Computed values

compound & space group & system & functional & result \\
\hline
wurtzite AlN & P6$_3$mc & zinc-calcium pair (Zn$_{\mathrm{Al}}$–Ca$_{\mathrm{Al}}$), charge -1, spin 1/2, about Cs symmetry, nucleus: N with 4 Al at 1.86 to 1.91 Å, 2.79 Å from the atom with the most spin, mean of 2 alike & PBEsol on HSE06 geometries & isotropic ¹⁴N hyperfine coupling a 1.79 MHz; axial ¹⁴N hyperfine coupling b (A∥ = a + 2b) 2.39 MHz; net spin on the atom (in its Voronoi cell) 0.043 electrons \\
wurtzite GaN & P6$_3$mc & cadmium-cadmium pair (Cd$_{\mathrm{Ga}}$–Cd$_{\mathrm{Ga}}$), charge -1, spin 1/2, about Cs symmetry, nucleus: N with 3 Ga at 1.90 to 1.92 Å and 1 Cd at 2.17 Å, 3.32 Å from the atom with the most spin & HSE06 & isotropic ¹⁴N hyperfine coupling a 8.11 MHz; axial ¹⁴N hyperfine coupling b (A∥ = a + 2b) 5.82 MHz; net spin on the atom (in its Voronoi cell) 0.110 electrons; net s spin on the atom (in its PAW sphere) 0.004 electrons; net p spin on the atom (in its PAW sphere) 0.080 electrons \\
beta-Si$_3$N$_4$ & P6$_3$/m & silicon-magnesium pair (Si$_{\mathrm{N}}$–Mg$_{\mathrm{Si}}$), charge 0, spin 1/2, on the N site with 3 Si at a mean 1.73 Å, about Cs symmetry, nucleus: N with 3 Si at 1.72 to 1.77 Å, 4.57 Å from the atom with the most spin & PBEsol on HSE06 geometries & isotropic ¹⁴N hyperfine coupling a 37.0 MHz; axial ¹⁴N hyperfine coupling b (A∥ = a + 2b) 3.90 MHz; quadrupole coupling eQVzz/h of ¹⁴N -1.85 MHz; net spin on the atom (in its Voronoi cell) 0.088 electrons \\